When Na6XeO8 in No. 148 is calculated with r2SCAN, the magnetization M is 0.00 μB per atom. We ran r2SCAN+rVV10 on Ca2TiS4 in Pbam and found that its calculated density is 2.87 g/cc, its energy relative to competing phases is 75 meV/atom and its cohesive energy per atom is 5.08 eV/atom. We ran r2SCAN on Al4NiCaAs2 in No. 166 and found that its compression modulus is 78 GPa. When ErBO3 in No. 2 is calculated with PBE0, the E_f is -3.24 eV/atom. We ran r2SCAN+rVV10 on HgCs2GeTe4 in No. 15 and found that its E_f is -0.66 eV/atom. When PdCuO2 in No. 98 (temperature: 300) is calculated with Boltzmann equation in PET-OMat, on a structure that the potential relaxed and DFT didn't (remark: without scattering by spins), the average lattice thermal conductivity at 300 K from the Boltzmann transport equation with a machine-learned potential is 31.93 W m⁻¹ K⁻¹, the lattice contribution to the thermal conductivity at 300 K, maximum over all directions (Boltzmann transport, machine-learnt potential) is 34.28 W m⁻¹ K⁻¹, the lattice thermal conductivity along the least conductive direction at 300 K (BTE, machine-learned potential) is 30.76 W m⁻¹ K⁻¹, the highest-to-lowest directional ratio of lattice thermal conductivity κ_l at 300 K obtained by solving the BTE with a machine learning potential (MLP) is 1.11, the average lattice thermal conductivity without isotope scattering at 300 K from the Boltzmann transport equation with a machine-learned interatomic potential is 33.25 W m⁻¹ K⁻¹ and the a-axis lattice thermal conductivity at 300 K (BTE, machine-learned potential) is 30.76 W m⁻¹ K⁻¹. When ZnBe4Te4Se in R3m is calculated with HSE06, the magnetization M is 0.00 μB per atom. When the (01-11) AlGa2Pt2 surface in No. 164 is calculated with r2SCAN, the surface energy σ is 1.07 J/m². When the (001) TlK2P7 surface in No. 9 is calculated with r2SCAN+rVV10, the surface energy σ is 0.28 J/m². When NiBe2O3 in No. 115 (temperature: 300) is calculated with Boltzmann equation in the hybrid HSE06, the orientationally averaged κ_ph at T = 300 K from the BTE with HSE06 force constants is 114.93 W m⁻¹ K⁻¹, the smallest principal value of the HSE06 BTE lattice thermal conductivity tensor at 300 K is 41.66 W m⁻¹ K⁻¹, the max-to-min anisotropy ratio of the phonon thermal conductivity at 300 K from HSE06 BTE calculations is 3.64, the HSE06-BTE average phonon linewidth normalized by frequency at 300 K is 0.22 % and the κ_C/(κ_P + κ_C) at 300 K (phonon BTE, HSE06) is 0.17 %. We ran r2SCAN on Be5Al6O14 in P21 and found that its E_f is -3.11 eV/atom. When V4BP3 in No. 194 is calculated with r2SCAN, the cell volume per atom is 12.4 Å³/atom. We ran r2SCAN on the (112) Al5Hf2Si surface in No. 115 and found that its work function Φ is 4.11 eV. We ran PBEsol+DMFT at 600 K with no U on the anions, paramagnetic, at long wavelengths on PtFeLiO4 in No. 74 (double counting: following, bands: pbesol, kelvin: 600, wavelength: 633) and found that its zero-frequency electronic refractive index n(0) within DMFT is 2.32. We ran r2SCAN on Pt4Mn2Mg3Sr3O18 in No. 12 (remark: the magnetic order is undecided) and found that its magnetization M is 0.20 μB per atom. We ran r2SCAN on SnMg4BaSb2 in No. 166 (temperature: 300) and found that its r2SCAN BTE lattice thermal conductivity along c at 300 K is 4.51 W m⁻¹ K⁻¹.